Relaxed structures from a DFT study of an N vacancy near the interface of pseudomorphic Al0.5Ga0.5N on GaN(0001)

They can include metastable forms and reference structures, such as a clean host or a free molecule. Learned potentials proposed many of the starting structures, and made any amorphous part.

A periodic cell (Al80Ga240N319, charge +2, net moment 1 μB), relaxed in HSE06:
639
Lattice="12.7344 11.0283 0 -12.7344 11.0283 0 0 0 25.6158" pbc="T T T"
N 0.003 1.841 0.724
N -4.777 4.594 0.679
N -1.588 4.596 0.724
N 1.592 4.595 0.683
N 4.777 4.597 0.708
N -6.37 7.352 0.679
N -3.182 7.354 0.724
N -0.001 7.351 0.681
N 3.185 7.353 0.731
N 6.364 7.351 0.685
N -11.14 10.113 0.724
N -7.961 10.11 0.681
N -4.774 10.112 0.725
N -1.594 10.109 0.68
N 1.594 10.11 0.725
N 4.773 10.107 0.68
N 7.96 10.11 0.725
N 11.14 10.109 0.679
N -9.552 12.868 0.683
N -6.366 12.869 0.731
N -3.188 12.867 0.68
N 0.001 12.868 0.724
N 3.181 12.865 0.679
N 6.369 12.867 0.723
N 9.549 12.865 0.679
N -4.779 15.623 0.685
N -1.592 15.625 0.725
N 1.589 15.623 0.679
N 4.777 15.625 0.723
N -3.183 18.382 0.726
N -0.003 18.38 0.679
N 3.185 18.383 0.723
Ga -3.191 3.674 1.338
Ga 3.178 3.674 1.346
Ga -4.782 6.43 1.337
Ga 1.581 6.433 1.349
Ga -6.372 9.185 1.34
Ga -0.007 9.189 1.341
Ga 6.362 9.193 1.345
Ga -7.965 11.94 1.349
Ga -1.596 11.944 1.339
Ga 4.77 11.948 1.338
Ga 11.136 11.945 1.339
Ga -3.185 14.7 1.345
Ga 3.178 14.703 1.336
Ga 6.371 14.708 1.349
Ga -4.777 17.462 1.349
Ga 1.587 17.458 1.337
Ga 4.78 17.464 1.35
Ga -0.006 20.215 1.339
Ga 0.001 3.677 1.356
Ga -1.59 6.436 1.353
Ga 4.781 6.437 1.359
Ga -9.547 9.191 1.353
Ga -3.178 9.192 1.352
Ga 3.188 9.2 1.358
Ga 9.557 9.196 1.354
Ga -11.142 11.948 1.356
Ga -4.766 11.947 1.359
Ga 1.597 11.953 1.352
Ga 7.963 11.953 1.352
Ga -6.362 14.708 1.359
Ga 0.007 14.708 1.352
Ga -1.585 17.465 1.354
N -3.185 3.675 3.295
N 0.003 3.678 3.305
N 3.183 3.677 3.296
N -4.778 6.433 3.294
N -1.59 6.435 3.304
N 1.59 6.432 3.3
N 4.776 6.433 3.304
N -9.55 9.193 3.304
N -6.37 9.191 3.296
N -3.183 9.192 3.304
N -0.002 9.189 3.296
N 3.185 9.191 3.306
N 6.364 9.189 3.298
N 9.552 9.191 3.305
N -7.962 11.948 3.299
N -4.775 11.95 3.306
N -1.595 11.947 3.296
N 1.593 11.948 3.303
N 4.773 11.946 3.295
N 7.96 11.948 3.303
N 11.141 11.947 3.295
N -11.14 11.95 3.305
N -6.368 14.707 3.304
N -3.187 14.704 3.298
N 0 14.706 3.303
N 3.181 14.703 3.294
N 6.369 14.705 3.302
N -4.778 17.461 3.3
N -1.591 17.463 3.304
N 1.589 17.461 3.294
N 4.776 17.463 3.302
N -0.002 20.218 3.295
Ga -0.002 1.838 3.937
Ga -4.776 4.596 3.936
Ga -1.594 4.595 3.936
Ga 1.592 4.596 3.943
Ga 4.774 4.595 3.944
Ga -6.367 7.352 3.937
Ga -3.186 7.352 3.935
Ga -0.002 7.354 3.941
Ga 3.182 7.353 3.94
Ga 6.367 7.354 3.943
Ga -11.144 10.108 3.936
Ga -7.959 10.108 3.941
Ga -4.777 10.108 3.937
Ga -1.592 10.11 3.939
Ga 1.589 10.11 3.937
Ga 4.776 10.112 3.941
Ga 7.958 10.11 3.937
Ga 11.143 10.111 3.938
Ga -9.551 12.867 3.943
Ga -6.368 12.866 3.94
Ga -3.182 12.867 3.942
Ga -0.001 12.866 3.935
Ga 3.184 12.868 3.937
Ga 6.365 12.867 3.934
Ga 9.551 12.868 3.938
Ga -4.775 15.624 3.943
Ga -1.592 15.624 3.937
Ga 1.593 15.624 3.937
Ga 4.774 15.623 3.932
Ga -3.184 18.381 3.938
Ga 0.001 18.381 3.938
Ga 3.182 18.379 3.934
N -0.001 1.838 5.893
N -4.776 4.595 5.892
N -1.592 4.595 5.892
N 1.592 4.595 5.897
N 4.774 4.595 5.897
N -6.368 7.353 5.892
N -3.185 7.352 5.891
N 0 7.352 5.895
N 3.183 7.351 5.895
N 6.366 7.352 5.897
N -11.144 10.11 5.892
N -7.96 10.111 5.895
N -4.777 10.11 5.893
N -1.592 10.11 5.894
N 1.591 10.109 5.893
N 4.775 10.109 5.895
N 7.957 10.109 5.893
N 11.142 10.11 5.893
N -9.551 12.868 5.896
N -6.369 12.868 5.895
N -3.185 12.867 5.896
N -0.002 12.866 5.891
N 3.183 12.866 5.892
N 6.366 12.866 5.89
N 9.55 12.866 5.893
N -4.777 15.624 5.897
N -1.594 15.623 5.893
N 1.591 15.624 5.892
N 4.774 15.623 5.889
N -3.186 18.38 5.894
N -0.001 18.381 5.893
N 3.182 18.381 5.89
Ga -3.185 3.676 6.526
Ga -0.002 3.676 6.529
Ga 3.183 3.676 6.533
Ga -4.776 6.433 6.526
Ga -1.594 6.433 6.528
Ga 1.591 6.434 6.531
Ga 4.774 6.434 6.533
Ga -9.552 9.19 6.527
Ga -6.368 9.19 6.528
Ga -3.185 9.19 6.527
Ga -0.001 9.191 6.528
Ga 3.182 9.191 6.53
Ga 6.366 9.191 6.53
Ga 9.55 9.191 6.528
Ga -11.144 11.947 6.529
Ga -7.96 11.947 6.531
Ga -4.777 11.947 6.53
Ga -1.592 11.948 6.528
Ga 1.591 11.948 6.527
Ga 4.775 11.949 6.527
Ga 7.957 11.948 6.527
Ga 11.141 11.948 6.528
Ga -6.368 14.704 6.533
Ga -3.184 14.705 6.53
Ga -0.001 14.704 6.527
Ga 3.183 14.705 6.525
Ga 6.366 14.705 6.525
Ga -4.776 17.462 6.531
Ga -1.593 17.462 6.528
Ga 1.591 17.462 6.526
Ga 4.774 17.461 6.525
Ga -0.001 20.219 6.527
N -3.185 3.676 8.483
N -0.001 3.676 8.489
N 3.183 3.677 8.49
N -4.777 6.433 8.482
N -1.593 6.433 8.486
N 1.591 6.433 8.488
N 4.774 6.432 8.492
N -9.552 9.19 8.486
N -6.368 9.191 8.484
N -3.185 9.19 8.486
N -0.001 9.19 8.485
N 3.182 9.189 8.489
N 6.366 9.19 8.487
N 9.549 9.19 8.487
N -11.144 11.948 8.489
N -7.96 11.948 8.488
N -4.778 11.948 8.489
N -1.593 11.948 8.485
N 1.59 11.947 8.486
N 4.774 11.947 8.483
N 7.957 11.947 8.486
N 11.142 11.947 8.484
N -6.369 14.705 8.492
N -3.186 14.705 8.487
N -0.002 14.704 8.486
N 3.182 14.704 8.482
N 6.366 14.704 8.484
N -4.777 17.461 8.489
N -1.594 17.461 8.487
N 1.59 17.462 8.483
N 4.774 17.461 8.484
N -0.001 20.219 8.484
Ga -0.003 1.837 9.119
Ga -4.776 4.596 9.114
Ga -1.595 4.595 9.118
Ga 1.591 4.596 9.12
Ga 4.773 4.595 9.125
Ga -6.368 7.352 9.114
Ga -3.187 7.351 9.118
Ga -0.001 7.353 9.117
Ga 3.181 7.352 9.123
Ga 6.367 7.353 9.12
Ga -11.145 10.108 9.118
Ga -7.959 10.109 9.116
Ga -4.778 10.108 9.119
Ga -1.593 10.11 9.116
Ga 1.589 10.109 9.119
Ga 4.775 10.111 9.117
Ga 7.957 10.109 9.119
Ga 11.142 10.11 9.116
Ga -9.551 12.866 9.12
Ga -6.369 12.865 9.123
Ga -3.183 12.867 9.117
Ga -0.002 12.866 9.118
Ga 3.183 12.868 9.115
Ga 6.365 12.866 9.117
Ga 9.55 12.867 9.115
Ga -4.775 15.624 9.12
Ga -1.593 15.623 9.119
Ga 1.592 15.624 9.114
Ga 4.773 15.623 9.116
Ga -3.185 18.38 9.12
Ga 0 18.381 9.115
Ga 3.181 18.379 9.117
N -0.004 1.836 11.081
N -4.775 4.596 11.072
N -1.596 4.594 11.08
N 1.593 4.596 11.081
N 4.771 4.594 11.09
N -6.367 7.353 11.072
N -3.188 7.351 11.079
N 0 7.353 11.075
N 3.18 7.351 11.086
N 6.367 7.353 11.081
N -11.147 10.107 11.08
N -7.959 10.11 11.075
N -4.78 10.107 11.08
N -1.592 10.11 11.074
N 1.588 10.108 11.08
N 4.776 10.111 11.075
N 7.955 10.108 11.081
N 11.143 10.11 11.074
N -9.55 12.868 11.081
N -6.371 12.866 11.086
N -3.183 12.867 11.076
N -0.004 12.865 11.079
N 3.184 12.868 11.073
N 6.363 12.865 11.078
N 9.551 12.867 11.073
N -4.776 15.624 11.081
N -1.596 15.622 11.08
N 1.592 15.624 11.072
N 4.771 15.622 11.077
N -3.188 18.379 11.082
N 0 18.381 11.073
N 3.179 18.379 11.078
Ga -3.189 3.675 11.712
Ga -0.003 3.676 11.702
Ga 3.179 3.674 11.718
Ga -4.78 6.431 11.712
Ga -1.593 6.434 11.702
Ga 1.586 6.433 11.713
Ga 4.776 6.435 11.708
Ga -9.551 9.189 11.702
Ga -6.371 9.187 11.713
Ga -3.183 9.19 11.702
Ga -0.004 9.19 11.713
Ga 3.183 9.194 11.703
Ga 6.363 9.192 11.714
Ga 9.551 9.192 11.703
Ga -11.145 11.946 11.703
Ga -7.963 11.943 11.713
Ga -4.773 11.946 11.703
Ga -1.594 11.946 11.713
Ga 1.592 11.95 11.702
Ga 4.771 11.948 11.713
Ga 7.959 11.949 11.702
Ga 11.137 11.945 11.713
Ga -6.366 14.705 11.708
Ga -3.185 14.702 11.714
Ga 0.001 14.705 11.702
Ga 3.18 14.703 11.712
Ga 6.367 14.706 11.701
Ga -4.778 17.461 11.715
Ga -1.59 17.462 11.702
Ga 1.588 17.459 11.712
Ga 4.775 17.461 11.701
Ga -0.004 20.216 11.713
N -3.216 3.659 13.682
N 0.027 3.693 13.661
N 3.153 3.659 13.699
N -4.807 6.415 13.682
N 1.559 6.417 13.687
N -1.563 6.451 13.66
N 4.804 6.45 13.675
N -9.522 9.207 13.66
N -6.398 9.172 13.683
N -3.154 9.207 13.659
N -0.032 9.174 13.684
N 3.212 9.21 13.662
N 6.336 9.174 13.686
N 9.58 9.208 13.661
N -7.99 11.927 13.687
N -1.623 11.93 13.684
N 4.744 11.931 13.683
N 11.11 11.93 13.684
N -11.115 11.963 13.661
N -4.745 11.963 13.662
N 1.621 11.966 13.659
N 7.988 11.966 13.659
N -6.339 14.722 13.675
N -3.214 14.686 13.686
N 0.03 14.722 13.659
N 3.152 14.687 13.681
N 6.396 14.722 13.658
N -4.806 17.445 13.688
N 1.56 17.444 13.682
N -1.563 17.479 13.661
N 4.804 17.479 13.658
N -0.032 20.2 13.683
Ga -0.002 1.838 14.272
Al -4.779 4.594 14.259
Ga -1.595 4.597 14.271
Al 1.581 4.597 14.255
Ga 4.777 4.597 14.273
Al -6.37 7.349 14.259
Ga -3.185 7.353 14.271
Al -0.007 7.354 14.259
Ga 3.178 7.36 14.268
Al 6.37 7.357 14.258
Ga -11.143 10.106 14.271
Al -7.961 10.103 14.259
Ga -4.774 10.106 14.271
Al -1.595 10.109 14.259
Ga 1.59 10.114 14.272
Al 4.773 10.113 14.26
Ga 7.961 10.114 14.272
Al 11.14 10.109 14.26
Al -9.555 12.857 14.255
Ga -6.364 12.859 14.268
Al -3.183 12.864 14.26
Ga 0.002 12.869 14.272
Al 3.181 12.868 14.259
Ga 6.368 12.87 14.272
Al 9.547 12.866 14.259
Al -4.771 15.625 14.258
Ga -1.587 15.625 14.272
Al 1.591 15.623 14.259
Ga 4.776 15.625 14.272
Ga -3.179 18.384 14.272
Al -0.001 18.379 14.259
Ga 3.185 18.379 14.272
N 0.027 1.854 16.236
N -4.81 4.577 16.158
N -1.567 4.612 16.235
N 1.55 4.579 16.161
N -6.401 7.332 16.158
N -0.036 7.335 16.16
N 6.338 7.339 16.163
N -3.157 7.368 16.233
N 3.206 7.375 16.238
N -11.116 10.123 16.235
N -7.993 10.088 16.16
N -4.747 10.122 16.235
N -1.626 10.091 16.159
N 1.617 10.129 16.235
N 4.742 10.093 16.161
N 7.988 10.128 16.236
N 11.109 10.091 16.159
N -9.586 12.839 16.161
N -3.216 12.847 16.161
N 3.15 12.849 16.158
N 9.517 12.848 16.159
N -6.338 12.876 16.238
N 0.027 12.884 16.234
N 6.395 12.884 16.234
N -4.803 15.606 16.163
N -1.563 15.641 16.235
N 1.559 15.605 16.158
N 4.803 15.64 16.233
N -3.155 18.398 16.236
N -0.033 18.361 16.159
N 3.211 18.396 16.233
N 4.802 4.611 16.274
Ga -3.199 3.671 16.796
Al -0.009 3.676 16.792
Ga 3.145 3.654 16.753
Ga -4.787 6.426 16.797
Al -1.592 6.436 16.792
Ga 1.573 6.435 16.791
Al 4.778 6.464 16.762
Al -9.548 9.188 16.793
Ga -6.376 9.179 16.796
Al -3.178 9.19 16.792
Ga -0.012 9.189 16.796
Al 3.184 9.206 16.79
Ga 6.359 9.198 16.795
Al 9.556 9.195 16.793
Al -11.147 11.941 16.792
Ga -7.968 11.931 16.791
Al -4.763 11.941 16.79
Ga -1.598 11.941 16.797
Ga 4.765 11.949 16.797
Ga 11.129 11.941 16.797
Al 1.596 11.955 16.792
Al 7.962 11.955 16.793
Al -6.34 14.693 16.762
Ga -3.182 14.696 16.795
Al 0.008 14.708 16.792
Ga 3.174 14.701 16.797
Al 6.37 14.709 16.794
Ga -4.778 17.461 16.794
Al -1.585 17.465 16.793
Ga 1.583 17.455 16.797
Al 4.779 17.462 16.794
Ga -0.012 20.21 16.796
N 0.032 3.695 18.692
N -1.558 6.453 18.691
N 4.804 6.464 18.698
N -9.518 9.209 18.691
N -3.149 9.208 18.69
N 3.216 9.214 18.692
N 9.584 9.21 18.692
N -11.11 11.966 18.692
N -4.74 11.964 18.692
N 1.624 11.971 18.69
N 7.992 11.969 18.691
N -6.327 14.715 18.698
N 0.034 14.725 18.69
N 6.4 14.724 18.69
N -1.56 17.482 18.692
N 4.808 17.481 18.69
N -3.217 3.658 18.759
N 3.14 3.651 18.763
N -4.808 6.415 18.759
N 1.559 6.416 18.762
N -6.4 9.171 18.76
N -0.033 9.173 18.76
N 6.334 9.173 18.763
N -7.991 11.927 18.762
N -1.624 11.929 18.761
N 4.743 11.931 18.761
N 11.11 11.929 18.761
N -3.217 14.686 18.763
N 3.151 14.687 18.759
N -4.81 17.442 18.764
N 1.559 17.443 18.76
N -0.034 20.199 18.759
Ga 4.772 4.594 19.035
Ga 0.001 1.839 19.324
Al -4.785 4.592 19.326
Ga -1.595 4.602 19.323
Al 1.566 4.601 19.314
Al -6.374 7.344 19.326
Ga -3.18 7.355 19.326
Al -0.016 7.355 19.325
Ga 3.168 7.376 19.312
Al 6.375 7.361 19.317
Ga -11.137 10.104 19.323
Al -7.966 10.094 19.325
Ga -4.765 10.101 19.322
Al -1.6 10.106 19.325
Ga 1.591 10.125 19.322
Al 4.769 10.115 19.324
Ga 7.971 10.122 19.321
Al 11.138 10.106 19.326
Al -9.559 12.842 19.314
Ga -6.356 12.842 19.312
Al -3.184 12.86 19.324
Ga 0.008 12.874 19.326
Al 3.177 12.868 19.326
Ga 6.374 12.875 19.327
Al 9.543 12.865 19.326
Al -4.765 15.628 19.317
Ga -1.576 15.63 19.321
Al 1.588 15.621 19.326
Ga 4.782 15.628 19.327
Ga -3.168 18.39 19.326
Al -0.004 18.376 19.326
Ga 3.191 18.38 19.327
N -4.813 4.575 21.22
N 1.544 4.585 21.215
N -6.404 7.33 21.22
N -0.036 7.333 21.221
N 6.341 7.34 21.216
N -7.994 10.088 21.221
N -1.63 10.089 21.22
N 4.739 10.091 21.223
N 11.109 10.089 21.221
N -9.584 12.83 21.215
N -3.22 12.845 21.222
N 3.147 12.848 21.221
N 9.518 12.849 21.22
N -4.8 15.609 21.216
N 1.558 15.605 21.22
N -0.036 18.36 21.22
N 0.033 1.857 21.291
N -1.569 4.616 21.287
N -3.154 7.366 21.289
N 3.191 7.395 21.282
N -11.113 10.118 21.287
N -4.743 10.111 21.287
N 1.609 10.14 21.287
N 7.997 10.134 21.287
N -6.328 12.853 21.282
N 0.026 12.889 21.29
N 6.398 12.885 21.29
N -1.554 15.646 21.287
N 4.805 15.64 21.29
N -3.157 18.397 21.291
N 3.214 18.396 21.29
Ga 2.979 3.558 21.917
Ga -3.204 3.672 21.861
Al -0.036 3.673 21.865
Ga -4.788 6.425 21.861
Al -1.594 6.437 21.863
Ga 1.561 6.442 21.875
Al 4.772 6.715 21.938
Al -9.547 9.184 21.863
Ga -6.377 9.172 21.862
Al -3.175 9.183 21.862
Ga -0.017 9.19 21.862
Al 3.166 9.244 21.864
Ga 6.375 9.237 21.865
Al 9.561 9.197 21.863
Al -11.163 11.917 21.865
Ga -7.967 11.916 21.875
Al -4.74 11.907 21.864
Ga -1.593 11.937 21.862
Ga 11.125 11.939 21.862
Al 1.593 11.963 21.862
Ga 4.764 11.957 21.862
Al 7.966 11.961 21.862
Al -6.126 14.562 21.938
Ga -3.141 14.69 21.865
Al 0.015 14.71 21.862
Ga 3.175 14.702 21.861
Al 6.37 14.71 21.862
Ga -4.77 17.466 21.876
Al -1.581 17.468 21.863
Ga 1.583 17.455 21.861
Al 4.78 17.461 21.862
Ga -0.014 20.206 21.861
N -3.217 3.657 23.818
N 0.038 3.699 23.753
N 3.152 3.659 23.812
N -4.809 6.414 23.818
N 1.557 6.416 23.821
N -1.556 6.454 23.756
N 4.81 6.458 23.755
N -9.516 9.211 23.756
N -6.401 9.171 23.819
N -3.148 9.21 23.756
N -0.034 9.172 23.819
N 3.218 9.21 23.754
N 6.333 9.17 23.816
N 9.586 9.212 23.757
N -7.992 11.926 23.821
N -1.627 11.929 23.818
N 4.741 11.928 23.818
N 11.11 11.929 23.818
N -11.105 11.97 23.753
N -4.742 11.968 23.755
N 1.626 11.969 23.756
N 7.995 11.968 23.756
N -6.33 14.724 23.755
N -3.22 14.686 23.816
N 0.034 14.726 23.756
N 3.149 14.685 23.818
N 6.402 14.725 23.756
N -4.809 17.443 23.822
N 1.557 17.442 23.818
N -1.557 17.483 23.757
N 4.81 17.482 23.756
N -0.034 20.2 23.818
Ga 0.002 1.839 24.394
Al -4.781 4.593 24.398
Ga -1.594 4.601 24.394
Al 1.567 4.606 24.417
Ga 4.782 4.6 24.389
Al -6.372 7.346 24.399
Ga -3.182 7.354 24.391
Al -0.015 7.357 24.404
Ga 3.162 7.373 24.416
Al 6.385 7.364 24.419
Ga -11.138 10.105 24.394
Al -7.963 10.094 24.404
Ga -4.769 10.102 24.395
Al -1.598 10.108 24.4
Ga 1.589 10.122 24.395
Al 4.771 10.114 24.403
Ga 7.971 10.12 24.396
Al 11.141 10.109 24.4
Al -9.554 12.84 24.417
Ga -6.361 12.839 24.416
Al -3.184 12.862 24.403
Ga 0.005 12.872 24.392
Al 3.179 12.868 24.399
Ga 6.372 12.873 24.391
Al 9.547 12.866 24.399
Al -4.758 15.635 24.419
Ga -1.578 15.63 24.396
Al 1.59 15.622 24.398
Ga 4.781 15.627 24.389
Ga -3.167 18.391 24.397
Al -0.001 18.378 24.399
Ga 3.189 18.38 24.39
